amorphous oxide of In and Zn in the atomic ratio 1:3, O atom (bonded to 4 Zn; 3.90 Å from the defect) at an O vacancy holding one H (charge +1; as H on metal; the missing O was bonded to 1 In and 3 Zn; nearest metals In at 1.8 Å, Zn at 2.1 Å, Zn at 2.2 Å, Zn at 2.2 Å and In at 3.3 Å); LAK on r2SCAN geometries (remark: such values missed their lab check; a learned potential made the glass); ¹⁷O QCC (C_Q) 3.27 MHz
O$_{3}$ adsorbate on 4H-SiC(000$\bar{1}$) with a complete C–H termination layer, associative (non-dissociative) adsorption at 1.02 nm⁻²; RPBE-D3//r2SCAN+rVV10 (remark: not checked against measurements; the gap nearly closes, so it's sensitive to the cell and method); adsorption energy (negative if bound) -0.57 eV
adsorbate-free (100) surface of Si$_{0.5}$Ge$_{0.5}$ with p(2×2)-ordered tilted dimers, F atom (bonded to Ge of the surface) of reacted NF3 (split into FN (on Ge and Si), F (on Si) and F (on Ge)), surface coverage 0.82 nm⁻²; r2SCAN+rVV10 (remark: one random arrangement of the alloy; other products may be lower); fluorine–germanium bond distance to the surface 1.75 Å; Δz above the uppermost heavy atom of the adsorbate-free surface 0.9 Å
hydroxylated α-cristobalite SiO$_{2}$(101) (single silanols, 4.9 OH/nm²), reaction O-Ta(NMe2)4* + NH2 → O-Ta(NMe2)3(NMeCH2)* + NH3 (hydrogen abstraction by a radical; following O-H* + Ta(NMe2)5 → O-Ta(NMe2)4* + HNMe2; the grafted Ta is bonded to one O of the surface), calculated in a cell of 1.63 square nanometers; rev-vdW-DF2//r2SCAN+rVV10 (remark: not checked against measurements; depends by tenths of an eV on whether the radical is hydrogen-bonded; depends on whether the radical takes a hydrogen bond); barrier height ΔE‡ referenced to the adsorbed reactant state -0.05 eV; TS energy relative to isolated reactants -0.28 eV; backward activation energy from the adsorbed product complex 0.93 eV; overall barrier height including desorption, max(E$_{j}$ − E$_{i}$) over all states i and later states j 0.12 eV
Zn-site-doped InGaZnO$_{4}$ (R3m, Y/(Y + Zn) = 6.25 at.%, N_Y = 7.7×10²⁰ cm⁻³), layered Ga/Zn ordering, periodically repeated neutral impurities, r2SCAN lattice of the pure host crystal, spin-orbit coupling not included; DFT-r2SCAN (remark: the same calculation in HSE06 missed its lab check); E$_{F}$ − E$_{V}$ 2.813 eV; optical band gap widening 1.072 eV; electron optical mass 0.394 mₑ; bare free-carrier plasmon energy 1.64 eV
In-doped polar orthorhombic HfO$_{2}$ (Pca2₁) with In on 6.25% of cation sites and charge-compensating vacancies on 1.56% of O sites, (001) epitaxial film, +2% biaxial strain, alloy modeled by one Hf$_{30}$In$_{2}$O$_{63}$ SQS, polarization reversal of 32 formula units along the lowest path found without constraints; r2SCAN+rVV10; transition-state cell volume normalised by the number of cation sites 34.52 Å³; calculated energy band gap (at the transition state) 3.75 eV
Mg monomer at a close-packed step on Au(100); r2SCAN+rVV10; nearest-neighbor Au distance at the step foot 2.66 Å; Bader charge at the step's foot 1.51 e; size of the Hirshfeld local spin moment at the step foot 0.00 Bohr magnetons
otherwise clean InP(110) surface, reaction CH3* + H* → CH4(g) (recombinative desorption) at two bonded surface atoms (In-CH3 and P-H), cell cross-section 1.47 nm² parallel to the surface; ωB97M-V//r2SCAN+rVV10 (remark: not checked against measurements); reaction energy including product desorption -0.01 eV; ΔE$_{r}$ to the adsorbed product state, prior to desorption -0.26 eV; desorption energy of the gaseous product 0.25 eV